Relaxed structures from a DFT study of As on Si's site at the C core of the Lomer edge dislocation in SiC (F-43m)

They can include metastable forms and reference structures, such as a clean host or a free molecule. Learned potentials proposed many of the starting structures, and made any amorphous part.

The defect in the dipole's cell (AsC280Si279, charge +1), relaxed in r2SCAN:
560
Lattice="15.3561 -15.482 -1.5404 15.3562 15.482 1.5401 0 0 12.3218" pbc="T T T"
Si 15.317 -13.821 0
C 13.916 -12.652 0
C 16.968 -12.725 0
Si 15.751 -9.397 0.001
Si 18.829 -9.443 0
Si 12.745 -9.318 0.003
Si 9.738 -9.186 0.022
C 20.432 -8.354 0
C 14.278 -8.264 0
C 17.314 -8.304 0
C 8.188 -8.197 -0.002
C 11.276 -8.205 -0.001
Si 6.648 -5.158 0.001
Si 9.727 -5.157 0
Si 12.737 -5.068 0
Si 15.733 -4.988 0
Si 18.82 -4.95 0
Si 21.966 -4.883 0
Si 25.122 -4.883 0
C 8.188 -4.177 0
C 5.178 -4.058 0
C 11.198 -4.058 0
C 14.166 -3.905 0
C 17.216 -3.86 0
C 20.339 -3.792 0
C 26.748 -3.792 0
C 23.544 -3.694 0
Si 7.038 -1.038 0
Si 9.338 -1.038 0
Si 4.177 -0.676 0
Si 12.198 -0.676 0
Si 1.126 -0.583 0
Si 15.249 -0.583 0
Si 18.352 -0.518 0
Si 28.735 -0.518 0
Si 21.546 -0.375 0
Si 25.542 -0.375 0
C 15.066 -14.906 1.54
Si 14.078 -11.565 1.541
Si 17.125 -11.632 1.541
C 18.76 -10.561 1.54
C 15.665 -10.49 1.54
C 12.678 -10.375 1.54
Si 8.188 -7.177 1.544
Si 11.277 -7.181 1.543
Si 14.29 -7.194 1.541
Si 17.326 -7.193 1.54
Si 20.435 -7.206 1.54
Si 23.544 -7.21 1.54
C 6.64 -6.177 1.54
C 9.735 -6.177 1.539
C 12.78 -6.117 1.54
C 15.789 -6.082 1.54
C 18.867 -6.075 1.54
C 21.988 -6.037 1.54
Si 8.188 -3.172 1.54
Si 5.25 -3.014 1.54
Si 11.125 -3.014 1.54
Si 14.041 -2.82 1.54
Si 17.095 -2.759 1.54
Si 20.254 -2.67 1.54
Si 26.834 -2.67 1.541
Si 23.544 -2.543 1.541
C 6.771 -2.048 1.54
C 9.604 -2.048 1.54
C 3.929 -1.758 1.54
C 12.446 -1.758 1.54
C 15.465 -1.67 1.54
C 18.559 -1.612 1.54
C 28.528 -1.612 1.54
C 21.771 -1.481 1.541
C 25.317 -1.482 1.541
Si 6.234 1.435 1.54
Si 10.141 1.435 1.54
Si 3.048 1.597 1.54
Si 13.327 1.597 1.54
Si 16.415 1.661 1.541
Si 19.431 1.754 1.541
Si 27.657 1.754 1.541
Si 22.237 2.057 1.547
Si 24.85 2.057 1.547
C 8.187 2.408 1.54
C 4.779 2.655 1.54
C 11.596 2.654 1.54
C 14.763 2.757 1.54
C 17.815 2.83 1.54
C 20.703 3.046 1.54
C 26.385 3.045 1.54
Si 6.622 5.944 1.54
Si 9.753 5.943 1.54
Si 12.902 6.038 1.54
Si 15.98 6.085 1.541
Si 18.986 6.164 1.543
C 8.187 7.109 1.54
C 11.299 7.128 1.54
C 14.417 7.177 1.54
C 17.453 7.218 1.54
C 20.455 7.277 1.539
Si 18.995 10.413 1.541
Si 12.911 10.532 1.54
Si 15.999 10.493 1.541
C 14.516 11.622 1.54
C 17.566 11.576 1.54
C 23.544 3.294 1.569
Si 21.993 6.296 1.562
Si 15.316 -13.821 3.081
C 13.916 -12.653 3.081
C 16.968 -12.725 3.08
Si 15.75 -9.397 3.081
Si 18.829 -9.443 3.08
Si 12.741 -9.318 3.082
Si 9.732 -9.203 3.085
C 20.432 -8.354 3.08
C 14.277 -8.264 3.08
C 17.314 -8.305 3.08
C 8.188 -8.196 3.081
C 11.272 -8.207 3.08
Si 6.648 -5.159 3.081
Si 9.727 -5.159 3.081
Si 12.736 -5.069 3.081
Si 15.732 -4.988 3.081
Si 18.82 -4.95 3.081
Si 21.966 -4.883 3.081
Si 25.122 -4.883 3.081
C 8.188 -4.177 3.08
C 5.178 -4.059 3.08
C 11.197 -4.059 3.08
C 14.165 -3.906 3.08
C 17.216 -3.86 3.08
C 20.339 -3.792 3.081
C 26.748 -3.792 3.081
C 23.544 -3.694 3.081
Si 7.038 -1.038 3.081
Si 9.338 -1.038 3.081
Si 4.177 -0.676 3.081
Si 12.198 -0.676 3.081
Si 1.126 -0.583 3.081
Si 15.249 -0.583 3.081
Si 18.352 -0.517 3.081
Si 28.735 -0.518 3.081
Si 21.546 -0.373 3.083
Si 25.541 -0.373 3.083
C 5.896 0.376 3.08
C 10.479 0.376 3.081
C 2.797 0.515 3.081
C 13.577 0.515 3.08
C 16.665 0.576 3.081
C 19.761 0.673 3.08
C 27.326 0.673 3.08
C 22.725 1.065 3.084
C 24.363 1.065 3.084
Si 8.187 3.576 3.081
Si 4.907 3.76 3.081
Si 11.467 3.76 3.081
Si 14.606 3.849 3.081
Si 17.653 3.917 3.082
Si 20.603 4.098 3.084
Si 26.485 4.098 3.084
Si 23.544 4.298 3.105
C 6.596 4.782 3.081
C 9.778 4.782 3.081
C 12.971 4.92 3.081
C 16.066 4.992 3.081
C 19.053 5.107 3.08
C 22.012 5.268 3.081
C 25.076 5.268 3.081
Si 11.296 8.276 3.081
Si 14.405 8.288 3.081
Si 17.441 8.287 3.081
Si 20.454 8.301 3.084
C 9.743 9.445 3.081
C 12.864 9.406 3.081
C 15.942 9.4 3.081
C 18.951 9.365 3.08
Si 14.636 12.723 3.081
Si 17.69 12.662 3.081
C 16.266 13.812 3.081
C 15.066 -14.906 4.621
Si 14.077 -11.564 4.621
Si 17.125 -11.632 4.621
C 18.76 -10.561 4.621
C 15.665 -10.49 4.621
C 12.678 -10.375 4.621
Si 8.188 -7.179 4.621
Si 11.275 -7.183 4.621
Si 14.289 -7.195 4.621
Si 17.326 -7.193 4.621
Si 20.435 -7.206 4.621
Si 23.544 -7.21 4.621
C 6.64 -6.177 4.621
C 9.735 -6.177 4.621
C 12.779 -6.118 4.621
C 15.788 -6.082 4.621
C 18.867 -6.075 4.621
C 21.988 -6.037 4.621
Si 8.188 -3.173 4.621
Si 5.25 -3.015 4.621
Si 11.125 -3.015 4.621
Si 14.041 -2.82 4.621
Si 17.095 -2.759 4.621
Si 20.254 -2.67 4.621
Si 26.834 -2.67 4.621
Si 23.544 -2.542 4.621
C 6.771 -2.048 4.621
C 9.604 -2.049 4.621
C 3.929 -1.758 4.621
C 12.446 -1.758 4.621
C 15.465 -1.67 4.621
C 18.559 -1.611 4.621
C 28.528 -1.612 4.621
C 21.771 -1.482 4.622
C 25.317 -1.482 4.622
Si 6.234 1.435 4.621
Si 10.141 1.435 4.621
Si 3.048 1.597 4.621
Si 13.327 1.597 4.621
Si 16.415 1.661 4.621
Si 19.435 1.757 4.622
Si 27.653 1.757 4.622
Si 22.251 2.082 4.624
Si 24.836 2.082 4.624
C 8.187 2.408 4.621
C 4.779 2.655 4.621
C 11.596 2.654 4.621
C 14.763 2.757 4.621
C 17.815 2.829 4.621
C 20.701 3.047 4.621
C 26.387 3.047 4.621
C 23.544 3.317 4.623
Si 6.622 5.944 4.621
Si 9.753 5.943 4.621
Si 12.902 6.038 4.621
Si 15.981 6.085 4.621
Si 18.99 6.164 4.622
Si 22 6.279 4.625
C 8.187 7.109 4.621
C 11.299 7.128 4.621
C 14.417 7.177 4.621
C 17.454 7.217 4.621
C 20.459 7.275 4.62
Si 18.995 10.413 4.621
Si 12.911 10.532 4.621
Si 15.999 10.493 4.621
C 14.516 11.622 4.621
C 17.566 11.576 4.621
Si 15.316 -13.821 6.161
C 13.916 -12.653 6.161
C 16.968 -12.725 6.161
Si 15.75 -9.397 6.161
Si 18.829 -9.443 6.161
Si 12.741 -9.318 6.16
Si 9.732 -9.203 6.156
C 20.432 -8.354 6.161
C 14.277 -8.264 6.161
C 17.314 -8.305 6.161
C 8.188 -8.196 6.161
C 11.272 -8.207 6.161
Si 6.648 -5.159 6.16
Si 9.727 -5.159 6.16
Si 12.736 -5.069 6.16
Si 15.732 -4.988 6.161
Si 18.82 -4.95 6.161
Si 21.966 -4.883 6.161
Si 25.122 -4.883 6.161
C 8.188 -4.177 6.161
C 5.178 -4.059 6.161
C 11.197 -4.059 6.161
C 14.165 -3.906 6.161
C 17.216 -3.86 6.161
C 20.339 -3.791 6.161
C 26.748 -3.792 6.161
C 23.544 -3.694 6.161
Si 7.038 -1.038 6.161
Si 9.338 -1.038 6.161
Si 4.177 -0.676 6.161
Si 12.198 -0.676 6.161
Si 1.126 -0.583 6.161
Si 15.249 -0.583 6.161
Si 18.353 -0.517 6.161
Si 28.735 -0.517 6.161
Si 21.548 -0.369 6.161
Si 25.54 -0.369 6.161
C 5.896 0.377 6.161
C 10.479 0.376 6.161
C 2.797 0.515 6.161
C 13.577 0.515 6.161
C 16.665 0.576 6.161
C 19.761 0.673 6.161
C 27.326 0.673 6.161
C 22.725 1.066 6.161
C 24.362 1.066 6.161
Si 8.187 3.576 6.161
Si 4.907 3.76 6.161
Si 11.467 3.76 6.161
Si 14.606 3.85 6.161
Si 17.654 3.918 6.161
Si 20.605 4.1 6.161
Si 26.482 4.1 6.161
Si 23.544 4.289 6.161
C 6.596 4.782 6.161
C 9.778 4.782 6.161
C 12.971 4.92 6.161
C 16.066 4.992 6.161
C 19.053 5.107 6.161
C 22.013 5.267 6.161
C 25.075 5.268 6.161
Si 11.296 8.276 6.161
Si 14.405 8.288 6.161
Si 17.442 8.287 6.161
Si 20.456 8.298 6.161
C 9.743 9.445 6.161
C 12.864 9.406 6.161
C 15.943 9.4 6.161
C 18.952 9.364 6.161
Si 14.636 12.723 6.161
Si 17.69 12.661 6.161
C 16.266 13.812 6.161
C 15.066 -14.906 7.701
Si 14.078 -11.565 7.7
Si 17.125 -11.632 7.701
C 18.76 -10.561 7.701
C 15.665 -10.49 7.701
C 12.678 -10.375 7.701
Si 8.188 -7.177 7.697
Si 11.277 -7.181 7.698
Si 14.29 -7.194 7.7
Si 17.326 -7.193 7.701
Si 20.435 -7.206 7.701
Si 23.544 -7.21 7.701
C 6.64 -6.177 7.702
C 9.735 -6.177 7.702
C 12.78 -6.117 7.701
C 15.789 -6.082 7.701
C 18.867 -6.075 7.701
C 21.988 -6.037 7.701
Si 8.188 -3.172 7.701
Si 5.25 -3.014 7.701
Si 11.125 -3.014 7.701
Si 14.041 -2.82 7.701
Si 17.095 -2.759 7.701
Si 20.254 -2.67 7.701
Si 26.834 -2.67 7.701
Si 23.544 -2.542 7.701
C 6.771 -2.048 7.701
C 9.604 -2.048 7.701
C 3.929 -1.758 7.701
C 12.446 -1.758 7.701
C 15.465 -1.67 7.701
C 18.559 -1.611 7.701
C 28.528 -1.612 7.701
C 21.771 -1.482 7.7
C 25.317 -1.482 7.7
Si 6.234 1.435 7.701
Si 10.141 1.435 7.701
Si 3.048 1.597 7.701
Si 13.327 1.597 7.701
Si 16.415 1.661 7.701
Si 19.435 1.757 7.7
Si 27.653 1.757 7.7
Si 22.251 2.082 7.697
Si 24.836 2.082 7.698
C 8.187 2.408 7.701
C 4.779 2.655 7.701
C 11.596 2.654 7.701
C 14.763 2.757 7.701
C 17.815 2.829 7.701
C 20.701 3.047 7.701
C 26.387 3.047 7.701
C 23.544 3.317 7.698
Si 6.622 5.944 7.701
Si 9.753 5.943 7.701
Si 12.902 6.038 7.701
Si 15.981 6.085 7.701
Si 18.99 6.164 7.7
Si 22 6.279 7.696
C 8.187 7.109 7.701
C 11.299 7.128 7.701
C 14.417 7.177 7.701
C 17.454 7.217 7.701
C 20.459 7.275 7.701
Si 18.995 10.413 7.701
Si 12.911 10.532 7.701
Si 15.999 10.493 7.701
C 14.516 11.622 7.701
C 17.566 11.576 7.701
Si 15.317 -13.821 9.241
C 13.916 -12.652 9.241
C 16.968 -12.725 9.241
Si 15.751 -9.397 9.241
Si 18.829 -9.443 9.241
Si 12.745 -9.318 9.238
Si 9.738 -9.186 9.219
C 20.432 -8.354 9.241
C 14.278 -8.264 9.241
C 17.314 -8.305 9.241
C 8.188 -8.197 9.243
C 11.276 -8.205 9.242
Si 6.648 -5.158 9.241
Si 9.727 -5.157 9.241
Si 12.737 -5.068 9.241
Si 15.733 -4.988 9.241
Si 18.82 -4.95 9.241
Si 21.966 -4.883 9.241
Si 25.122 -4.883 9.241
C 8.188 -4.177 9.241
C 5.178 -4.058 9.242
C 11.198 -4.058 9.241
C 14.166 -3.905 9.241
C 17.216 -3.86 9.241
C 20.339 -3.792 9.241
C 26.748 -3.792 9.241
C 23.544 -3.694 9.241
Si 7.038 -1.038 9.241
Si 9.338 -1.038 9.242
Si 4.177 -0.676 9.241
Si 12.198 -0.676 9.241
Si 1.126 -0.583 9.242
Si 15.249 -0.583 9.241
Si 18.352 -0.517 9.241
Si 28.735 -0.518 9.241
Si 21.546 -0.373 9.239
Si 25.541 -0.373 9.239
C 5.896 0.377 9.241
C 10.479 0.376 9.242
C 2.797 0.515 9.242
C 13.577 0.515 9.241
C 16.665 0.576 9.241
C 19.761 0.673 9.241
C 27.326 0.673 9.241
C 22.725 1.065 9.238
C 24.363 1.065 9.238
Si 8.187 3.576 9.242
Si 4.907 3.76 9.241
Si 11.467 3.76 9.241
Si 14.606 3.849 9.241
Si 17.653 3.917 9.24
Si 20.603 4.098 9.237
Si 26.485 4.098 9.237
Si 23.544 4.298 9.217
C 6.596 4.782 9.242
C 9.778 4.782 9.242
C 12.971 4.92 9.242
C 16.066 4.992 9.241
C 19.053 5.107 9.242
C 22.012 5.268 9.241
C 25.076 5.268 9.241
Si 11.296 8.276 9.242
Si 14.405 8.289 9.241
Si 17.441 8.287 9.241
Si 20.454 8.301 9.238
C 9.743 9.445 9.242
C 12.864 9.406 9.242
C 15.942 9.4 9.242
C 18.951 9.365 9.242
Si 14.636 12.723 9.242
Si 17.69 12.662 9.241
C 16.266 13.812 9.241
C 15.066 -14.906 10.782
Si 14.082 -11.565 10.782
Si 17.126 -11.632 10.782
C 18.76 -10.561 10.782
C 15.665 -10.489 10.782
C 12.681 -10.372 10.782
Si 8.188 -7.175 10.782
Si 11.277 -7.179 10.782
Si 14.29 -7.194 10.782
Si 17.326 -7.193 10.781
Si 20.435 -7.206 10.782
Si 23.544 -7.21 10.781
C 6.64 -6.176 10.782
C 9.735 -6.176 10.782
C 12.78 -6.116 10.781
C 15.789 -6.082 10.781
C 18.867 -6.075 10.781
C 21.988 -6.037 10.782
Si 8.188 -3.172 10.782
Si 5.25 -3.014 10.782
Si 11.125 -3.014 10.782
Si 14.041 -2.82 10.782
Si 17.095 -2.759 10.782
Si 20.254 -2.67 10.781
Si 26.834 -2.67 10.781
Si 23.544 -2.543 10.781
C 6.771 -2.048 10.782
C 9.604 -2.048 10.782
C 3.929 -1.758 10.782
C 12.446 -1.758 10.782
C 15.465 -1.67 10.782
C 18.559 -1.612 10.781
C 28.528 -1.612 10.782
C 21.771 -1.481 10.781
C 25.317 -1.482 10.781
Si 6.234 1.435 10.782
Si 10.141 1.435 10.782
Si 3.048 1.597 10.782
Si 13.327 1.597 10.782
Si 16.415 1.661 10.781
Si 19.431 1.754 10.78
Si 27.657 1.754 10.78
Si 22.237 2.057 10.775
Si 24.85 2.057 10.775
C 8.187 2.408 10.782
C 4.779 2.655 10.782
C 11.596 2.654 10.782
C 14.763 2.757 10.782
C 17.815 2.83 10.782
C 20.702 3.045 10.781
C 26.385 3.045 10.781
C 23.544 3.294 10.753
Si 6.622 5.944 10.782
Si 9.753 5.943 10.782
Si 12.902 6.038 10.782
Si 15.98 6.085 10.781
Si 18.986 6.164 10.779
Si 21.993 6.296 10.759
C 8.187 7.109 10.782
C 11.299 7.128 10.782
C 14.417 7.177 10.782
C 17.453 7.218 10.782
C 20.455 7.277 10.783
Si 18.995 10.413 10.781
Si 12.911 10.532 10.782
Si 15.999 10.494 10.782
C 14.516 11.622 10.782
C 17.566 11.576 10.782
C 5.896 0.377 12.322
C 10.479 0.376 12.322
C 2.797 0.515 12.322
C 13.577 0.515 12.322
C 16.665 0.576 12.322
C 19.761 0.673 12.322
C 27.326 0.673 12.322
C 22.725 1.066 12.322
C 24.363 1.066 12.322
Si 8.187 3.576 12.322
Si 4.907 3.76 12.322
Si 11.467 3.76 12.322
Si 14.605 3.849 12.322
Si 17.649 3.917 12.322
Si 20.578 4.084 12.322
Si 26.509 4.084 12.322
As 23.544 4.282 12.322
C 6.596 4.782 12.322
C 9.778 4.781 12.322
C 12.971 4.92 12.322
C 16.066 4.993 12.322
C 19.05 5.11 12.322
C 21.981 5.287 12.322
C 25.106 5.286 12.322
Si 11.296 8.276 12.322
Si 14.405 8.289 12.322
Si 17.441 8.288 12.322
Si 20.455 8.303 12.322
C 9.743 9.445 12.322
C 12.864 9.406 12.322
C 15.942 9.4 12.322
C 18.951 9.365 12.322
Si 14.636 12.723 12.322
Si 17.69 12.662 12.322
C 16.266 13.812 12.322
